## HF2⁻ attack on the germanium model cluster GeH2(GeH3)-H in water with cleavage of the Ge–H bond, adduct-free direct pathway, 1 M etchant, 3 added explicit waters
r2SCAN-D4/SMD//B3LYP-D4 results
remark: this method missed its lab check; the change with temperature is unreliable; ωB97M-V's barriers for Ge and SiGe are far above those from measured etch rates
log10 of the per-bond transition state theory rate in s⁻¹ at 80 °C in 1 M etchant: -6.2